crystal	space group	system	theory	remark	electron effective mass [electron masses]	lab value
GaAl2B2As5	Imm2	-2% axial strain in the [100] direction	r²SCAN	-	0.35	-
hafnium orthosilicate (HfSiO4)	F-43m	+1% (111) biaxial strain	DFT-LDA	-	0.65	-
Mg2ZnO3	P3m1	-	GGA-PBEsol	-	0.29	-
AlB7N8	Cm	at 4 gigapascals	vdW-DF-C09	-	1.65	-
brookite titania	Pbca	-0.5% (001) biaxial strain	RPBE	-	1.49	unstrained TiO2 (anatase, I41/amd): electron mass 1 m_e (smallest effective mass, slightly oxygen-deficient)
tetragonal Ruddlesden-Popper Sr3Hf2O7	-	at 6 gigapascals	GGA-PBEsol	-	0.47	-
AgAuS	Cmcm	+1.5% biaxial strain in the (001) plane, other dimensions held	GGA-PBEsol	-	0.11	-
wurtzite cadmium(II) selenide	-	-	GGA-PBEsol	-	0.05	electron mass 0.13 m_e (mean value)
matlockite (PbFCl)	P4/nmm	-	GLLB-SC	-	0.49	-
lead zirconium oxide (PbZrO3)	Amm2	-1% axial strain in the [010] direction	GGA-PBEsol	-	0.33	-
CdZnS2	P3m1	+3% biaxial strain in the (10-10) plane, other dimensions held	GGA-PBEsol	-	0.13	-
ScB5N6	Amm2	using the AlB5N6 cell parameters	PBE+D3(BJ)	-	0.66	-
SnSb2Te4	-	sheet, biaxial in-plane strain ε = +1.5%	revPBE+D3	-	0.11	-
AuCu3OS	R3m	-	GGA-PBE	doubtful	0.70	-
4H-SiC	P63mc	-1.5% biaxial strain in the (0001) plane	GGA-PBE	-	0.35	unstrained SiC (4H, P63mc): electron mass 0.36 m_e (conductivity)
OsRu3As8	C2/m	-	GGA-PBEsol	-	0.73	-